Computed values

Y3PO3 in P-1, neutral P vacancy, 28-atom cell, from the pure elements by DFT (PBEsol) => formation energy 4.0 eV
WRh5 in P-62m, neutral Rh-on-W antisite, 36-atom cell, Rh-rich by rMS-RPBEl (remark: doubtful: it includes the strain energy of another functional's geometry) => formation energy 0.2 eV